First-principles data

hexagonal HfReS<sub>2</sub>Se<sub>2</sub> in #187, Se-site Br, 1 in every 8, with +2.4% equibiaxial strain parallel to (0001) in the ordered crystal's frame by PBE → near-Fermi-level density of states (DOS, window half-width ≈ 0.4 eV) 0.458 states/eV per atom
In2PSb in P3m1 by LDA (remark: doubtful) → near-Fermi-level density of states (DOS, window half-width ≈ 0.4 eV) 0.069 states/eV per atom
NiTeSe in P3m1, neutral H interstitial, 27-atom cell by rev-vdW-DF2 → near-Fermi-level density of states (DOS, window half-width ≈ 0.4 eV) 0.494 states/eV per atom
tetragonal Ca<sub>2</sub>NbO<sub>6</sub>Ti in #123 by PBE → near-Fermi-level density of states (DOS, window half-width ≈ 0.4 eV) 0.203 states/eV per atom
trigonal MoN<sub>2</sub>Ti in #156, neutral N vacancy (site 2 of 4), 32-atom simulation cell by LDA → near-Fermi-level density of states (DOS, window half-width ≈ 0.4 eV) 0.576 states/eV per atom
hexagonal NbTe<sub>4</sub>W in #187, Te-site Bi (next to 3 Nb), site fraction 1/16 by LDA → near-Fermi-level density of states (DOS, window half-width ≈ 0.4 eV) 0.473 states/eV per atom
monoclinic HfSi<sub>8</sub>Ti<sub>7</sub> in #6, neutral Ti vacancy (site 2 of 7), 32-atom simulation cell by r2SCAN → near-Fermi-level density of states (DOS, window half-width ≈ 0.4 eV) 0.429 states/eV per atom
fluorite-type AuIn<sub>2</sub>, Au-site Ag, 25% Ag substitution by AM05+SOC → near-Fermi-level density of states (DOS, window half-width ≈ 0.4 eV) 0.335 states/eV per atom